DFT (PBEsol) run on CuPtF6 (R-3, #148) (remark: without LO-TO splitting) finished: highest-frequency Γ mode without LO–TO splitting = 557 cm^-1
HSE06 hybrid DFT run on Heusler FeCo2Ge (remark: without LO-TO splitting) finished: highest-frequency Γ mode without LO–TO splitting = 253 cm^-1
r2SCAN meta-GGA run on ordered Hf0.75Zr0.25O2 (C2/m, #12) (remark: without LO-TO splitting) finished: highest-frequency Γ mode without LO–TO splitting = 795 cm^-1
HSE06 hybrid DFT run on TiAu2 (I4/mmm) (remark: without LO-TO splitting) finished: highest-frequency Γ mode without LO–TO splitting = 220 cm^-1
HSE06 hybrid DFT run on CuGaI4 (I-4, #82), at p = 1 GPa (remark: without LO-TO splitting) finished: highest-frequency Γ mode without LO–TO splitting = 220 cm^-1
PET-OMat-S (machine-learned potential) run on AuAlS2 (I4/mcm, #140) (remark: without LO-TO splitting) finished: highest-frequency Γ mode without LO–TO splitting = 467 cm^-1
HISS+SOC run on NaBiHf2O6 (Imm2, #44), +1% uniaxial strain parallel to [001] (remark: without LO-TO splitting) finished: highest-frequency Γ mode without LO–TO splitting = 828 cm^-1
DFT (PBEsol) run on Pd2CuAl (I4/mmm) (remark: without LO-TO splitting) finished: highest-frequency Γ mode without LO–TO splitting = 282 cm^-1